Computed values

Calculations on ZrTi2InB [P4/mmm] with r2SCAN yield a Ti–B nearest-neighbor distance of 2.18 angstrom, a Zr–B nearest-neighbor distance of 2.30 angstrom and a Zr–In nearest-neighbor distance of 3.09 angstrom.
With r2SCAN+U, we obtain for rhombohedral PuK₆O₆ [R3̄] a Pu–O nearest-neighbor distance of 2.10 angstrom and a K–O nearest-neighbor distance of 2.62 angstrom.
With r2SCAN, we obtain for tetragonal In₂ScCa [P4/mmm] a Sc–In nearest-neighbor distance of 3.09 angstrom and a Ca–In nearest-neighbor distance of 3.30 angstrom.
With r2SCAN, we obtain for orthorhombic Mg₅SrSi₂ [Immm] a Mg–Si nearest-neighbor distance of 2.72 angstrom and a Sr–Si nearest-neighbor distance of 3.37 angstrom.
With r2SCAN+rVV10, we obtain for monoclinic PaCrTe₄ [C2/m] a Cr–Te nearest-neighbor distance of 2.80 angstrom and a Pa–Te nearest-neighbor distance of 2.96 angstrom.
Calculations on Sr13Ca3 [Amm2] with r2SCAN yield a smallest calcium–calcium separation d_min of 4.16 angstrom, a Sr–Ca nearest-neighbor distance of 4.18 angstrom and a smallest strontium–strontium separation d_min of 4.20 angstrom.
Calculations on hexagonal Ga₂Pd₆As [P6̄2m] with r2SCAN yield a Pd–As nearest-neighbor distance of 2.48 angstrom and a Pd–Ga nearest-neighbor distance of 2.51 angstrom.
With r2SCAN+U, we obtain for monoclinic CoNa₄TeO₆ [P2/c] a Te–O nearest-neighbor distance of 1.92 angstrom, a Co–O nearest-neighbor distance of 2.09 angstrom and a Na–O nearest-neighbor distance of 2.27 angstrom.